Simulation summary

PBEsol run on Li2TiTeO6 in R3, no. 146, manganese substituting for lithium (MnLi) (3-fold site), 1 in 8 finished: ΔE_sub = 2.32 eV
LDA run on Cu2C3S3 in P-1, no. 2, antimony substituting for carbon (SbC) (site 1 of 3), 1 in 12 (remark: doubtful: it includes the strain energy of another functional's geometry) finished: ΔE_sub = 2.89 eV
OFR2 run on Ti2Ge in I4/mmm, no. 139, tin substituting for germanium (SnGe), 1 in 10 (remark: doubtful: it includes the strain energy of another functional's geometry) finished: ΔE_sub = 1.06 eV
TM run on zinc-blende InP, boron substituting for indium (BIn), 1 in 16 (remark: doubtful: it includes the strain energy of another functional's geometry) finished: ΔE_sub = 1.08 eV